Calculated properties

Calculations on butanal adsorbed on Si(100)-(2×1), with one OH and one H on each dimer, and every OH on the same side of the row (coverage 0.85 per nm², reacted: its O on 1 Si, 1 of its C on 1 Si, inserted into a surface bond, and in the surface 1 Si-Si bond opened) with HSE06-D3//r2SCAN+rVV10 (remark: not checked against measurements; other products may be lower) yield a reactive adsorption energy from the gas (negative if exothermic) of -1.82 eV.